Computed values

WCe₃N₆ [Cmc2₁, no. 36] was studied in r2SCAN, where its electron effective mass m_e* along the c direction equals 50 m_0. RhIrPt2 [Pmm2] was studied in r2SCAN, where its reflectivity for light of wavelength 450 nm equals 76 %, its reflectivity for light of wavelength 550 nm equals 78 %, its reflectivity for light of wavelength 633 nm equals 80 % and its reflectivity for light of wavelength 650 nm equals 80 %. AlMg₇ [Fm3̄m, no. 225] was studied in r2SCAN, where its ⟨V_Bader⟩(Mg) equals 17.9 Å3 and its ⟨V_Bader⟩(Al) equals 48.6 Å3. Within r2SCAN+rVV10, Ag₃I₂F [Cmcm, no. 63] is found to have a m_dh* of 3.2 m_0, an effective density of states in the valence band at room temperature of 1.4e+20 per cm³ and an energy separation ΔE to the next valence band of 0.11 eV. Cu2CoFe3(PO4)6 [R3] was studied in r2SCAN+U, where its μ_0M equals 0.027 T. sillenite-type AlBi₁₂O₂₀ was studied in r2SCAN, where its mean Bader charge on bismuth atoms equals 1.90 e, its mean Bader charge on aluminum atoms equals 2.54 e and its mean Bader charge on oxygen atoms equals -1.27 e. AcCuTeO6 [P312] was studied in r2SCAN, where its E(VB) − E(VB−1) in the spin channel of the valence-band maximum equals 0.00 eV. Ga₂PbI₆ [R3, no. 146] was studied in r2SCAN+rVV10, where its enthalpy of formation equals -0.6 eV per atom. K2NaIrF6 [I4/m] was studied in r2SCAN + SOC, where its r2SCAN+SOC band gap equals 2.67 eV. Within r2SCAN, In₄RuSr [Pmma, no. 51] is found to have a CIE L* of 80, a CIELAB a* (+ red, − green) of -1, a b* value of 4 and a chroma C* of 4. NbTl₂CsBr₈ [P2/m, no. 10] was studied in r2SCAN+rVV10, where its computed energy band gap equals 0.8 eV. Within r2SCAN, Cu2SiS3 [Imm2] is found to have an elastic modulus c11 of 138 GPa, an elastic modulus c12 of 45.1 GPa, an elastic modulus c13 of 76.3 GPa, an elastic modulus c22 of 157 GPa, an elastic modulus c23 of 70.0 GPa and an elastic modulus c33 of 122 GPa. Rh₁₂MnCr₃ [P4/mmm, no. 123] was studied in r2SCAN, where its magnetization M equals 0.0 μ_B/atom. Within r2SCAN, AlSr₂LiSi₂ [Ibam, no. 72] is found to have a V_zz(Si) of -1.68 ×10²¹ V/m² and a Si-site field-gradient asymmetry parameter of 0.77. Na2UNbO6 [P4mm] was studied in r2SCAN+U, where its atomic volume equals 14 Å^3/atom. Tl₃Sr₄Li [R3̄m, no. 166] was studied in r2SCAN, where its computed band gap including spin-orbit coupling equals 0.00 eV.